[DFT (r2SCAN)] Ba3Sc2Cu2O5S2 (space group I4/mmm), -2.25% uniaxial strain along [001], other dimensions held (remark: without LO-TO splitting): top zone-centre optical mode = 733 cm-1
[DFT (r2SCAN)] AuAlS2 (space group I-42d): average electron effective mass = 0.19 m₀